[PBEsol] AgGaSSe, nanosheet (remark: doubtful): work function = 5.63 eV
[r²SCAN] VS2, sheet: work function = 5.61 eV
[r²SCAN] TaSnS4, nanosheet, +1% biaxial strain in its plane: work function = 5.57 eV
[PBEsol] tungsten(IV) selenide, nanosheet: work function = 4.40 eV